Formula, Space group, System, Method, Remark, Result
tetragonal Ir₂ZnB₂, I4/mmm, relaxed using the r2SCAN functional, PBEsol, -, "ρ₀λ product along a (constant mean free path approximation) 25.1 ×10⁻¹⁶ Ω m²; product of bulk resistivity and electron mean free path for current along c, with constant mean free path 125 ×10⁻¹⁶ Ω m²; constant-mean-free-path ρλ (harmonic mean over the three principal axes) 34.2 ×10⁻¹⁶ Ω m²"
cubic Li₂AuIn, F4̄3m, -, HSE06, not checked against measurements, ρ₀λ figure of merit in the constant-mean-free-path approximation 9.76 ×10⁻¹⁶ Ω m²
hexagonal CaPd₅, P6/mmm, -, PBEsol, not checked against measurements, "ρ₀λ product along a (constant mean free path approximation) 11.7 ×10⁻¹⁶ Ω m²; product of bulk resistivity and electron mean free path for current along c, with constant mean free path 6.50 ×10⁻¹⁶ Ω m²; ρλ averaged over directions at constant λ 9.22 ×10⁻¹⁶ Ω m²"
TlMo3Te3, P63/m, r2SCAN structure, r²SCAN with spin–orbit coupling, "without dispersion, so weakly bound layers or chains may lie too far apart; its Fermi surface is small, so slight doping could change this greatly", "ρ₀λ product along a (constant mean free path approximation) 4240 ×10⁻¹⁶ Ω m²; product of bulk resistivity and electron mean free path for current along c, with constant mean free path 58.9 ×10⁻¹⁶ Ω m²; constant-mean-free-path ρλ (harmonic mean over the three principal axes) 172 ×10⁻¹⁶ Ω m²"
Lu2AlSi2, Immm, "r2SCAN structure, axes a < b < c", HSE06, -, "ρ₀λ product along a (constant mean free path approximation) 18.1 ×10⁻¹⁶ Ω m²; ρ₀λ product along b (constant mean free path approximation) 10.0 ×10⁻¹⁶ Ω m²; product of bulk resistivity and electron mean free path for current along c, with constant mean free path 25.5 ×10⁻¹⁶ Ω m²; constant-mean-free-path ρλ (harmonic mean over the three principal axes) 15.4 ×10⁻¹⁶ Ω m²"
tetragonal MgAl₂, I4₁/amd, -, HSE06, not checked against measurements, "ρ₀λ product along a (constant mean free path approximation) 7.29 ×10⁻¹⁶ Ω m²; product of bulk resistivity and electron mean free path for current along c, with constant mean free path 8.24 ×10⁻¹⁶ Ω m²; ρλ averaged over directions at constant λ 7.58 ×10⁻¹⁶ Ω m²"
La2InGe2, P4/mbm, r2SCAN structure, HSE06, -, "ρ₀λ product along a (constant mean free path approximation) 32.6 ×10⁻¹⁶ Ω m²; product of bulk resistivity and electron mean free path for current along c, with constant mean free path 15.0 ×10⁻¹⁶ Ω m²; constant-mean-free-path ρλ (harmonic mean over the three principal axes) 23.4 ×10⁻¹⁶ Ω m²"
trigonal Pt₂Al₃, P3̄m1, relaxed using the r2SCAN functional, r2SCAN, -, "ρ₀λ product along a (constant mean free path approximation) 14.4 ×10⁻¹⁶ Ω m²; product of bulk resistivity and electron mean free path for current along c, with constant mean free path 28.6 ×10⁻¹⁶ Ω m²; constant-mean-free-path ρλ (harmonic mean over the three principal axes) 17.2 ×10⁻¹⁶ Ω m²"
Rh2Si, Pnma, "r2SCAN structure, axes b < a < c", PBEsol, -, "ρ₀λ product along a (constant mean free path approximation) 14.7 ×10⁻¹⁶ Ω m²; ρ₀λ product along b (constant mean free path approximation) 15.8 ×10⁻¹⁶ Ω m²; product of bulk resistivity and electron mean free path for current along c, with constant mean free path 11.3 ×10⁻¹⁶ Ω m²; constant-mean-free-path ρλ (harmonic mean over the three principal axes) 13.6 ×10⁻¹⁶ Ω m²"
tetragonal LaPd₂Si₂, I4/mmm, -, LAK, not checked against measurements, "ρ₀λ product along a (constant mean free path approximation) 15.5 ×10⁻¹⁶ Ω m²; product of bulk resistivity and electron mean free path for current along c, with constant mean free path 8.58 ×10⁻¹⁶ Ω m²; ρλ averaged over directions at constant λ 12.2 ×10⁻¹⁶ Ω m²"
orthorhombic Sr₃In₄Pb, Cmcm, r2SCAN-optimized geometry with lattice parameters a < b < c, LAK, -, "ρ₀λ product along a (constant mean free path approximation) 48.9 ×10⁻¹⁶ Ω m²; ρ₀λ product along b (constant mean free path approximation) 85.6 ×10⁻¹⁶ Ω m²; product of bulk resistivity and electron mean free path for current along c, with constant mean free path 129 ×10⁻¹⁶ Ω m²; constant-mean-free-path ρλ (harmonic mean over the three principal axes) 75.1 ×10⁻¹⁶ Ω m²"
orthorhombic SrAu₂, Imma, r2SCAN-optimized geometry with lattice parameters a < b < c, r2SCAN, -, "ρ₀λ product along a (constant mean free path approximation) 16.3 ×10⁻¹⁶ Ω m²; ρ₀λ product along b (constant mean free path approximation) 27.7 ×10⁻¹⁶ Ω m²; product of bulk resistivity and electron mean free path for current along c, with constant mean free path 17.9 ×10⁻¹⁶ Ω m²; constant-mean-free-path ρλ (harmonic mean over the three principal axes) 19.6 ×10⁻¹⁶ Ω m²"
L10 PdHg, -, relaxed using the r2SCAN functional, r²SCAN with spin–orbit coupling, -, "ρ₀λ product along a (constant mean free path approximation) 15.6 ×10⁻¹⁶ Ω m²; product of bulk resistivity and electron mean free path for current along c, with constant mean free path 9.38 ×10⁻¹⁶ Ω m²; constant-mean-free-path ρλ (harmonic mean over the three principal axes) 12.8 ×10⁻¹⁶ Ω m²"
D019 Al₃Y, P6₃/mmc, -, PBEsol, not checked against measurements, "ρ₀λ product along a (constant mean free path approximation) 22.9 ×10⁻¹⁶ Ω m²; product of bulk resistivity and electron mean free path for current along c, with constant mean free path 11.0 ×10⁻¹⁶ Ω m²; ρλ averaged over directions at constant λ 16.8 ×10⁻¹⁶ Ω m²"
CaPt2Ge2, P4/nmm, -, RPBE, not checked against measurements; the phonons aren't converged; the lattice has imaginary phonons at 295 K in one or more functionals, "ρ₀λ product along a (constant mean free path approximation) 9.67 ×10⁻¹⁶ Ω m²; product of bulk resistivity and electron mean free path for current along c, with constant mean free path 65.6 ×10⁻¹⁶ Ω m²; ρλ averaged over directions at constant λ 13.5 ×10⁻¹⁶ Ω m²"
hexagonal La₃TiSb₅, P6₃/mcm, relaxed using the r2SCAN functional, LAK, "without dispersion, so weakly bound layers or chains may lie too far apart", "ρ₀λ product along a (constant mean free path approximation) 56.6 ×10⁻¹⁶ Ω m²; product of bulk resistivity and electron mean free path for current along c, with constant mean free path 19.0 ×10⁻¹⁶ Ω m²; constant-mean-free-path ρλ (harmonic mean over the three principal axes) 34.1 ×10⁻¹⁶ Ω m²"
NiAs-type PdSb, -, relaxed using the r2SCAN functional, HSE06, -, "ρ₀λ product along a (constant mean free path approximation) 10.2 ×10⁻¹⁶ Ω m²; product of bulk resistivity and electron mean free path for current along c, with constant mean free path 10.4 ×10⁻¹⁶ Ω m²; constant-mean-free-path ρλ (harmonic mean over the three principal axes) 10.3 ×10⁻¹⁶ Ω m²"
cubic Laves phase CuBe₂, -, -, RPBE, not checked against measurements, ρ₀λ figure of merit in the constant-mean-free-path approximation 13.4 ×10⁻¹⁶ Ω m²
tetragonal LuNi₂Si₂, I4/mmm, relaxed using the r2SCAN functional, HSE06, -, "ρ₀λ product along a (constant mean free path approximation) 11.9 ×10⁻¹⁶ Ω m²; product of bulk resistivity and electron mean free path for current along c, with constant mean free path 7.09 ×10⁻¹⁶ Ω m²; constant-mean-free-path ρλ (harmonic mean over the three principal axes) 9.69 ×10⁻¹⁶ Ω m²"
tetragonal Na₂Ca₂Ta₃O₁₀, I4/mmm, relaxed using the r2SCAN functional, PBEsol, -, "ρ₀λ product along a (constant mean free path approximation) 33.2 ×10⁻¹⁶ Ω m²; product of bulk resistivity and electron mean free path for current along c, with constant mean free path 10400 ×10⁻¹⁶ Ω m²; constant-mean-free-path ρλ (harmonic mean over the three principal axes) 49.7 ×10⁻¹⁶ Ω m²"
monoclinic Sc₂RuSi₂, C2/m, "r2SCAN-relaxed structure, b < c < a", r²SCAN with spin–orbit coupling, -, constant-mean-free-path ρλ (harmonic mean over the three principal axes) 29.5 ×10⁻¹⁶ Ω m²
tetragonal LaB₂C₂, P4/mbm, relaxed using the r2SCAN functional, LAK, -, "ρ₀λ product along a (constant mean free path approximation) 14.7 ×10⁻¹⁶ Ω m²; product of bulk resistivity and electron mean free path for current along c, with constant mean free path 28.4 ×10⁻¹⁶ Ω m²; constant-mean-free-path ρλ (harmonic mean over the three principal axes) 17.5 ×10⁻¹⁶ Ω m²"
monoclinic YCI, C2/m, "DFT-r2SCAN optimised structure, b_0 < a_0 < c_0", r²SCAN with spin–orbit coupling, "without dispersion, so weakly bound layers or chains may lie too far apart", constant-mean-free-path ρλ (harmonic mean over the three principal axes) 36.5 ×10⁻¹⁶ Ω m²
tetragonal Hg₂Cd, I4/mmm, relaxed using the r2SCAN functional, r2SCAN, the lattice has imaginary phonons at 295 K in one or more functionals, "ρ₀λ product along a (constant mean free path approximation) 12.9 ×10⁻¹⁶ Ω m²; product of bulk resistivity and electron mean free path for current along c, with constant mean free path 9.41 ×10⁻¹⁶ Ω m²; constant-mean-free-path ρλ (harmonic mean over the three principal axes) 11.5 ×10⁻¹⁶ Ω m²"